First-principles data

At the HSE06 (relaxed in HSE06) level, interstitial F in amorphous In-Ga oxide (In:Ga = 2:1) (at a site where it rests at charge -1 as a fluoride ion, with F bonded to Ga at 2.04 Å, In at 2.41 Å, In at 2.49 Å, Fermi level at the conduction band minimum, against ½F2) (remark: a learned potential made the glass; not checked against measurements; one site in one model) shows a defect formation energy E^f[X^q] for q = -1 of -2.89 eV.

According to rev-vdW-DF2, CHNH on W(110) (remark: this method missed its lab check) has a formation energy (gas-phase references: CH4, NH3, H2) of -0.35 eV.

At the r²SCAN+rVV10//rev-vdW-DF2 level, cyclo[C(CH3)(Si)CHCHCHCH] adsorbed on Si-terminated PtSi(011) (axes b < a < c) (remark: the same calculation in rev-vdW-DF2 missed its lab check) shows a formation energy (gas-phase references: CH4, SiH4, H2) of 5.75 eV.

At the HISS level, O_i in a-InGaZnO4 (quench rate 270 K/ps) (at a site where it rests at charge 0 as a peroxide ion, with O bonded to In at 2.16 Å, In at 2.19 Å, Zn at 2.37 Å, and O bonded to Zn at 1.96 Å, Zn at 2.06 Å, Fermi level at the conduction band minimum, against ½O2) (remark: a learned potential made the glass; not checked against measurements, and a related check on crystals missed; a single hole may be bound too weakly; one site in one model; a lower form of another sort isn't counted) shows a defect formation energy E^f[X^q] for q = -1 of 0.13 eV.